First-principles data

Compound & Symmetry & Case & Functional & Remark & Result \\
\hline
MnW3V4 (110) surface & P4/mmm, no. 123 & 8.5 Å thick film & HSE06 & - & work function φ 4.86 eV \\
Be8SeO7 & P3m1 & - & HSE06 & - & onset energy of strong light absorption (abs. coeff. 10/μm) 7.317 eV; R at 589 nm 8.790 %; index of refraction at 589 nm 1.843; extinction coefficient κ (λ = 589 nm) 0.000; index of refraction at 193 nm 2.151; extinction coefficient κ (λ = 193 nm) 0.010 \\
Bi5SbSe2Te7 & Cm, no. 8 & two-dimensional crystal, 2 layers thick & LDA & - & CBM depth below vacuum 4.65 eV \\
NiMoB2 & Pnma, no. 62 & - & MACE-MPA-0 (machine-learned potential) & - & bulk modulus K 260 GPa \\
ZnMgHg2Se4 & I-4, no. 82 & - & HSE06 & - & me* 0.11 m0 \\
CuAuNi2 & P4mm, no. 99 & - & BEEF-vdW & - & DOS near EF (about ±0.2 eV) 1.118 states/eV per atom; average electron speed at the Fermi level 2.204 10⁵ m/s; spin polarization ratio near the Fermi energy -61.61 %; highest spin moment of any atom 0.470 μ_B \\
NbHfCN & P3m1, no. 156 & neutral Hf vacancy defect (next to 6 N), 32 atoms per supercell & BEEF-vdW & - & DOS near EF (about ±0.4 eV) 0.324 states/eV per atom \\
Al3Au3Se5S & Cm, no. 8 & - & r²SCAN+SOC & doubtful & me* 0.31 m0 \\